Crystal & Method & Remark & Shortest bond from adsorbate Ta to surface N [Å] & Shortest bond from adsorbate Ta to surface Ta [Å] & Shortest bond from adsorbate C to surface Ta [Å] & Shortest bond from adsorbate H to surface Ta [Å] & Longest Ta-C bond length within the adsorbate [Å] & Longest C-C bond length within the adsorbate [Å] \\
\hline
TaH3(NH3)Cp2 adsorbed on N-terminated ε-TaN(10-11) & rev-vdW-DF2 & an adsorbate's ring lies on the surface, and has nearly left its metal; some starts fell apart, so it may be short-lived & 2.15 & 3.00 & 2.30 & 1.91 & 2.49 & 1.56 \\